At the DFT (r2SCAN) level, Si diffusion along the coincidence interface of W(110) with N-terminated TiN(111) (matched at 14:13 surface cells, rotated by 0.8°, TiN strained by 0.8% and -2.2%) (remark: this method missed its lab check; an idealized interface) shows an activation energy for migration of the Si–vacancy pair on W sites along [-111] of 2.84 eV and an activation energy for migration of the Si–vacancy pair on W sites along [1-12] of 2.84 eV.